Computed values

PBEsol (partly with r2SCAN force constants) + T-matrix and Boltzmann transport predicts that F on O's site in monoclinic HfO2 (P21/c) (threefold O site, charge -1, no free-carrier scattering, 1e20 defects/cm³, averaged over directions) (remark: the same calculation in r2SCAN missed its lab check on dopants that give free carriers; the defect's scattering is probably a little low; the change in the bonds probably reaches beyond the atoms calculated; the host's anharmonic force constants fit less well than usual; sensitive to a small gap between the defect's levels) has a lattice thermal conductivity suppression (1 − κ_L/κ_L,0) at 300 K of 15 % and a 1/κ_defective − 1/κ_pristine at 300 K of 14 m K/kW.
scalar-relativistic CCSD(T) predicts that a neutral N atom interacting with a neutral Rb atom in vacuum (lowest electronic state found, head-on collision, by centre-of-mass energy) (remark: not checked against measurements) has a distance of closest approach at 1000 eV of 0.4081 Å and a distance of closest approach at 3000 eV of 0.2602 Å.
r²SCAN predicts that calcium-site silicon in fluorite calcium fluoride (remark: this charge state isn't settled) has a shortest Si–F bond length, q = +2 of 1.68 Å, a silicon displacement from the lattice site in the +2 charge state of 0.51 Å, a shortest Si–F bond length, q = 0 of 1.96 Å, a silicon displacement from the lattice site in the 0 charge state of 0.41 Å, a shortest Si–F bond length, q = -1 of 1.89 Å and a silicon displacement from the lattice site in the -1 charge state of 0.86 Å.
r²SCAN predicts that an In atom (bonded to 6 O at 2.10 to 2.26 Å) in a-In2O3 (defect-free, quenched sample 4) (remark: such values missed their lab check, which had only other elements; a learned potential made the glass) has a C_Q (e²qQ/h) of ¹¹⁵In of 149 MHz and a quadrupolar asymmetry parameter η_Q of 0.51.
a collision-limit estimate on ωB97M(2)//PBE0-D3(BJ) predicts that the gas-phase reaction Ag(hfac)(CNMe) → Ag(hfac) + CNMe (CNMe: methyl isocyanide, hfac: hexafluoroacetylacetonato) (remark: not checked against measurements) has a log₁₀ of the upper-bound high-pressure-limit rate coefficient in s⁻¹ at 200 °C of 0.7, a log₁₀ of the upper-bound high-pressure-limit rate coefficient in s⁻¹ at 300 °C of 3.5 and a log₁₀ of the upper-bound high-pressure-limit rate coefficient in s⁻¹ at 400 °C of 5.6.
r2SCAN+rVV10 predicts that one NH3 molecule in hydrogenated amorphous silicon carbonitride (a-SiCN:H, 39 at.% H, Si36N22C28H54 cell) (at one cell's lowest site, centred 2 Å from the nearest atom of the undisturbed glass, closest contact N to H 1.90 Å, at rest) (remark: the glass is a bond-switching model) has a highest harmonic vibrational wavenumber of the guest in the rigid glass of 3540 cm-1, a harmonic vibrational frequency of the guest's 2nd highest mode with the glass atoms frozen of 3540 cm-1, a 3rd highest guest harmonic frequency in the frozen-host approximation of 3420 cm-1, a harmonic vibrational frequency of the guest's 4th highest mode with the glass atoms frozen of 1640 cm-1, a harmonic vibrational frequency of the guest's 5th highest mode with the glass atoms frozen of 1630 cm-1 and a harmonic vibrational frequency of the guest's 6th highest mode with the glass atoms frozen of 1100 cm-1.
LAK on r2SCAN geometries gives an O atom (bonded to 1 In, 1 Ga and 2 Zn; 3.22 Å from the defect) at an O vacancy (charge 0; the missing O was bonded to 1 In and 2 Zn; nearest metals Zn at 1.7 Å, Zn at 1.7 Å, In at 2.5 Å, Ga at 3.6 Å and Zn at 3.6 Å) in amorphous InGaZnO4 cooled from the melt at 270 K/ps (remark: such values missed their lab check; a learned potential made the glass) a ¹⁷O QCC (C_Q) of -3.45 MHz.
r2SCAN-D4/SMD//B3LYP-D4 gives the aqueous cleavage of the Si-O bond of Si(OSiH3)2(SiH3)-OSiH3 (a cluster model of silicon's native oxide) by water (3 further explicit waters, in pure water, associative path) (remark: this method missed its lab check) a ΔG of the reactant complex vs. separated reactants (25 °C) of 25.3 kJ/mol, a Gibbs energy change at 25 °C on going from the separated reactants to transition state 1 (Si-O formation accompanied by 2 H transfers) of 81.8 kJ/mol, a free energy of the adduct intermediate relative to the isolated reactants at 25 °C of 71.8 kJ/mol and a ΔG of the product complex vs. separated reactants (25 °C) of 27.8 kJ/mol.
r2SCAN with HSE06 band edges predicts that cobalt in an interstitial position in cubic aluminum phosphide (remark: a lower state may be missing; less sure for a partly filled d or f shell; a charge may not be stable) has a (2+/1+) double donor level above the valence band of 0.09 eV and a (2+/1+) double donor level below the conduction band of 2.19 eV.
r2SCAN + spin-orbit coupling + Boltzmann transport predicts that orthorhombic Au3Zr (Pmmn) (with the a axis shorter than b) (remark: the same calculation in r2SCAN missed its lab check) has a ρ_a(373 K), phonon-limited of 50.5 μΩ cm, a phonon-limited electrical resistivity along b at 373 K of 32.3 μΩ cm, a c-axis phonon-limited resistivity at 373 K of 63.0 μΩ cm and a ρ_ph,avg at 373 K (average over directions) of 45.0 μΩ cm.
transition-state theory on r2SCAN+rVV10 gives the reaction Ru(C6H6)(chd) → C12H13Ru* + H* (by C-H scission; Ru(C6H6)(chd) = (benzene)(1,3-cyclohexadiene)ruthenium) at a full inhibitor layer of acetylacetone (enol) (bound by Hacac → C5H7O2* + ½ H2; 2.5 per nm²) on clean ruthenium (0001) surface (1.57 nm² cell, gas at 10 Pa) (remark: not checked against measurements; an unconfirmed saddle; the inhibitors move aside, over an unknown barrier; with estimated vibrations) an Arrhenius activation energy of the reaction from the adsorbed state at 250 °C of 1.01 eV, a log10 of the forward prefactor in s⁻¹ at 250 °C, with the adsorbed state as the initial state of 12.9, a log10 of the rate constant from the adsorbed state in s⁻¹ at 250 °C of 3.2, a log10 of the back-reaction rate constant in s⁻¹ at 250 °C of 11.4 and a log10 of the probability of reaction per gas-surface collision at 250 °C of -7.3.
HSE06 at r2SCAN's lattice gives oxygen-site carbon complexed with hydrogen in an interstitial position in β-gallium oxide (C2/m) (charge +1, at a 3-fold site of O, C1 symmetry) a d(H–O) at the defect (80-atom host supercell, 1 k-point) of 1.034 Å, a H···O distance from the defect's H to the nearest acceptor it faces (80-site supercell, single k-point) of 1.448 Å and a d(C–O) at the defect (80-atom host supercell, 1 k-point) of 1.571 Å.